DFT results

1. intermetallic Lu2IrAu in P4/mmm, #123: r²SCAN+rVV10 ρ 15.53 g/cm³, cohesion energy 6.11 eV/atom, density of states at the Fermi level 0.577 per eV per atom
2. intermetallic YCoSn2 in Cmcm, #63: r2SCAN meta-GGA magnetic moment 0.0 Bohr magnetons per atom
3. Ga2OSe2 in P-3m1, #164: r²SCAN+rVV10 magnetic moment 0.0 Bohr magnetons per atom
4. Cd3Te2I2 in P-4m2, #115: r²SCAN+rVV10 electron effective mass for density of states calculations 0.17 m0, m*_e along the lightest axis 0.17 m0, largest principal value of the conduction-band effective mass tensor 0.20 m0, energy separation to the next conduction band at the CBM 1.61 eV, hole density-of-states effective mass 1.80 m0, hole effective mass in the lightest direction 0.64 m0